{"formula": "In₄AsSb₃", "sg": "R3m, No. 160", "xc": "DFT-PBEsol", "formation energy [eV per atom]": -0.08}
{"formula": "PdZnPb₂O₆", "sg": "R3, No. 146", "xc": "DFT-PBEsol", "shear modulus (Hill average) [GPa]": 35.92, "Young's modulus (Hill average) [GPa]": 97.29, "elastic constant C11 [GPa]": 224.2, "elastic constant C12 [GPa]": 121.8, "elastic constant C13 [GPa]": 74.46, "elastic constant C33 [GPa]": 109.5}
{"formula": "Cs₂SbCl₆", "sg": "I4₁/amd, No. 141", "xc": "DFT-PBEsol", "computed band gap [eV]": 0.00}
{"formula": "MgZnO₂", "sg": "P-4m2, No. 115", "case": "+2.4% biaxial strain in the (100) plane, other dimensions held", "xc": "DFT-PBE", "computed band gap [eV]": 1.70, "measured": "Mg0.5Zn0.5O (alloy): band gap = 4.5 eV (film, metastable solid solution)"}
{"formula": "MnNiSb", "sg": "F-43m, No. 216", "case": "on the lattice of MnPtSb", "xc": "DFT-r2SCAN", "lowest optical phonon at the zone centre (negative if imaginary) [cm⁻¹]": 131.0}
{"formula": "InGa₂Sb₂As", "sg": "P3m1, No. 156", "case": "at 6 GPa", "xc": "GW (G0W0 from PBE)", "computed smallest direct gap [eV]": 0.731}
{"formula": "TiSeTe", "case": "two-dimensional structure", "xc": "DFT (LDA)", "remark": "doubtful: the gap is so narrow that the bands may be crossed or inverted", "computed smallest direct gap [eV]": 0.406}
{"formula": "Ru₂Sn₃", "sg": "P-4c2, No. 116", "xc": "DFT-PBEsol", "formation energy [eV per atom]": -0.20}
{"formula": "Pb2SnS2Te", "sg": "Imm2", "xc": "DFT-PBE", "remark": "doubtful: it includes the strain energy of another functional's geometry", "formation energy [eV per atom]": -0.40}
{"formula": "NaCl-type CdS", "case": "started as rocksalt", "xc": "MACE-MPA-0 (machine-learned potential)", "remark": "doubtful: it includes the strain energy of another functional's geometry", "formation energy [eV per atom]": -0.50, "measured": "CdS (α (hexagonal), P63mc): formation enthalpy = -162 kJ/mol (298 K)"}
{"formula": "Lu₆AuCd", "sg": "Pm-3, No. 200", "case": "at 6 GPa", "xc": "LDA (VWN)", "computed band gap [eV]": 0.00}
{"formula": "Li₂CuW₂O₈", "sg": "P-1, No. 2", "case": "+3% uniaxial strain along [100]", "xc": "PET-OMat-S (machine-learned potential)", "energy relative to the unstrained cell [meV/atom]": 4.014, "uniaxial stress, positive in tension [GPa]": 3.737}
{"formula": "CaSnGe₂", "sg": "P4/mmm, No. 123", "xc": "AM05", "volume [Å³ per atom]": 22.0}
{"formula": "SbNbO₄", "sg": "Cmmm, No. 65", "case": "at 8 GPa", "xc": "DFT (LDA)", "lowest optical phonon at the zone centre (negative if imaginary) [cm⁻¹]": -167.9}
{"formula": "Sc3Co2Ge3", "sg": "Cmcm", "case": "+2% biaxial strain in the (001) plane", "xc": "MACE-MPA-0 (machine-learned potential)", "energy relative to the unstrained cell [meV/atom]": 7.099, "mean in-plane stress, positive in tension [GPa]": 3.358}
{"formula": "Al₃NPAs", "sg": "Imm2, No. 44", "xc": "DFT-PBEsol", "mean electron effective mass [electron masses]": 0.16}